Compound, Symmetry, Functional, Computed energy gap [eV]
orthorhombic LiZn₂InSe₄, "Pmn2₁, no. 31", r2SCAN meta-GGA, 1.99